PBE+D3(BJ) predicts that BiSbSe2Te (space group No. 10) has an atomic volume of 29 A^3/atom.
LDA+SOC gives ordered AlTe0.5Se0.5 (space group No. 187) an atomic volume of 27 A^3/atom.
DFT (PBEsol) predicts that MoW2Si3Ge3 (space group No. 5) has an atomic volume of 14 A^3/atom.
GFN1-xTB (tight binding) predicts that GaAl4As4P (space group I-4) has an atomic volume of 22 A^3/atom.
DFT (PBE) predicts that the Mg-Zn-In compound Mg2ZnIn (space group No. 44) has an atomic volume of 22 A^3/atom.
PBEsol+D3(BJ) gives ordered Na1.25Li0.75O (space group No. 215) an atomic volume of 12 A^3/atom.
DFT (PBE) gives Al4BAs5 (space group No. 160) an atomic volume of 22 A^3/atom.
DFT (PBE) gives Hg2Zn7S3Te6 (space group No. 8) an atomic volume of 28 A^3/atom.
SevenNet-l3i5+D3(BJ) (machine-learned potential) predicts that BiInPCl (space group No. 160) has an atomic volume of 27 A^3/atom.
DFT (PBEsol) predicts that Ga3In3Sb2As4 (space group No. 8) has an atomic volume of 27 A^3/atom.
DFT (PBE) predicts that GeSiO4 (space group C2221) has an atomic volume of 15 A^3/atom.
PBE+D3(BJ) predicts that NbSnSe2S2 (space group P2/m) has an atomic volume of 23 A^3/atom.